Task: estimate the r2SCAN result for FePS [P21/c].
Answer: gap slope with pressure 9.3 meV/GPa, theoretical gap slope with log volume -1.57 eV, theoretical least direct gap slope with log volume -2.37 eV and hydrostatic bulk modulus 169 GPa

Task: estimate the r2SCAN result for hexagonal Zr$_{3}$Ti$_{3}$Ge$_{2}$Si [#189].
Answer: volume 17.9 Å³ per atom

Task: estimate the r2SCAN result for trigonal Ta$_{3}$V$_{2}$W$_{4}$ [#164] (remark: metallic, and in good metals electrons carry most of the heat).
Answer: bulk over shear modulus 4.17, longitudinal sound speed 4.47 km/s, transverse sound speed 1.90 km/s, mean sound speed 2.15 km/s, Debye temperature 255 K and minimum lattice thermal conductivity 0.73 W/(m K)

Q: What does r2SCAN give for Mg4Ag3In [P4/mmm]?
A: The unscreened plasma energy of free electrons is 7.15 eV, the least unscreened plasma energy over polarisations is 7.02 eV, the lowest plasmon is 9.85 eV, the plasmonic quality −ε1/ε2 at 633 nm is 1.5, the sunlight absorbed by an opaque piece is 19 % and the daylight through a 10 nm film is 19 %.